First-principles data

Task: estimate the HSE06 result for a neutral Se vacancy (next to 1 Cd and 3 Zn) in Cd2ZnSe2Te (space group Cm) (36-atom cell).
Answer: calculated largest Eg near the Fermi energy 1.782 eV and calculated E_LUMO − E_HOMO 1.782 eV

Task: estimate the GGA-PBE result for Ba2NaAgCu2O4 (space group P-1) (remark: doubtful: the cell and its end members may not have kept one structure).
Answer: excess enthalpy over a mechanical mixture of C2/c BaAgCuO2 and C2/c BaNaCuO2 -17.95 meV per atom